| Compound | Symmetry | Case | Theory | Remark | Result |
|---|---|---|---|---|---|
| LiNbCoAl intermetallic | F-43m, no. 216 | - | SG4 | - | directional harmonic mean hole mass ⟨1/mh*⟩⁻¹ 0.371 mₑ; VRH shear modulus G 101.2 GPa; Young's modulus E in the Hill approximation 249.3 GPa; C11 263.3 GPa; C12 100.3 GPa |
| sodium beryllium lead phosphide (Na2BePbP2) | P3m1, no. 156 | - | N12 | - | directional harmonic mean hole mass ⟨1/mh*⟩⁻¹ 0.292 mₑ; VRH shear modulus G 16.43 GPa; Young's modulus E in the Hill approximation 43.06 GPa; C11 114.7 GPa; C12 25.20 GPa |
| ZnAg2C2O6 | P-3 | - | DFT (LDA) | doubtful | directional harmonic mean hole mass ⟨1/mh*⟩⁻¹ 1.957 mₑ |
| Sn2SiGeO8 | I-4m2, no. 119 | - | DFT (r2SCAN) | - | directional harmonic mean hole mass ⟨1/mh*⟩⁻¹ 2.714 mₑ; VRH shear modulus G 88.88 GPa; Young's modulus E in the Hill approximation 234.3 GPa; C11 379.8 GPa; C12 81.65 GPa |
| GaAl4AsSb4 | Imm2, no. 44 | at 4 GPa | DFT-PBEsol | - | directional harmonic mean hole mass ⟨1/mh*⟩⁻¹ 0.180 mₑ |
| magnesium copper silver iodide (MgCuAgI4) | Ama2, no. 40 | - | DFT-PBEsol | - | directional harmonic mean hole mass ⟨1/mh*⟩⁻¹ 0.779 mₑ; relative energy vs. I-4 ordering 6.171 meV per atom |
| Mg2In2O5 | P63/mmc | - | mTASK | doubtful | directional harmonic mean hole mass ⟨1/mh*⟩⁻¹ 3.914 mₑ |
| SnC2N4 | Pn-3m | - | r2SCAN+rVV10 | doubtful | directional harmonic mean hole mass ⟨1/mh*⟩⁻¹ 1.909 mₑ |
| Al2GeSe | I-42d, no. 122 | -1.6% biaxial strain in the (001) plane | optB88-vdW | - | directional harmonic mean hole mass ⟨1/mh*⟩⁻¹ 0.501 mₑ; ΔE vs. the undeformed cell 3.392 meV per atom; ⟨σ∥⟩ (tension positive) -1.452 GPa |
| hexagonal LiO | P63/mmc | - | AM05 | - | directional harmonic mean hole mass ⟨1/mh*⟩⁻¹ 3.073 mₑ |
| rubidium technetium oxide (Rb3TcO4) | I-42m, no. 121 | - | WC | doubtful | directional harmonic mean hole mass ⟨1/mh*⟩⁻¹ 6.155 mₑ |
| Ag4TeO4S | P213, no. 198 | - | DFT (r2SCAN) | - | directional harmonic mean hole mass ⟨1/mh*⟩⁻¹ 3.359 mₑ |
| potassium zirconium titanium oxide (K2ZrTiO6) | Cm, no. 8 | - | r2SCAN+rVV10 | doubtful | directional harmonic mean hole mass ⟨1/mh*⟩⁻¹ 4.676 mₑ |
| Sr3Ga2As4 | C2/c | +1.6% biaxial strain in the (100) plane | DFT (r2SCAN) | - | directional harmonic mean hole mass ⟨1/mh*⟩⁻¹ 0.271 mₑ; ΔE vs. the undeformed cell 3.814 meV per atom; ⟨σ∥⟩ (tension positive) 1.426 GPa |
| C7H4NiO2S7 | C2/c | at 4 GPa | rVV10 | - | directional harmonic mean hole mass ⟨1/mh*⟩⁻¹ 3.055 mₑ |
| Cd2Zn2SeTe3 | P-4m2 | - | AK13 | - | directional harmonic mean hole mass ⟨1/mh*⟩⁻¹ 0.346 mₑ; median energy of optical excitations 5.197 eV |